Calculated properties

According to r²SCAN on HSE06 geometries, a silicon atom occupying an aluminum lattice site adjacent to a germanium atom occupying an aluminum lattice site in AlN (charge +1, spin 1/2, about Cs symmetry, nucleus: Al with 4 N at 1.88 to 1.90 Å, 3.13 Å from the atom with the most spin, mean of 2 alike) (remark: this charge is never the stable one) has a quadrupole coupling constant CQ(²⁷Al) of -2.84 MHz and a Voronoi spin population of the atom of 0.002 electrons.